At the r2SCAN+SOC level, mobile holes (h⁺) in monoclinic gallium orthotantalate (space group C2/m) (remark: The holes are so heavy that they may hop rather than move in bands, which the calculation assumes) shows a S (300 K, doping 1e+18 cm⁻³) of 815 uV/K, a S (300 K, doping 1e+19 cm⁻³) of 617 uV/K, a S (300 K, doping 1e+20 cm⁻³) of 419 uV/K and a S (300 K, doping 1e+21 cm⁻³) of 220 uV/K.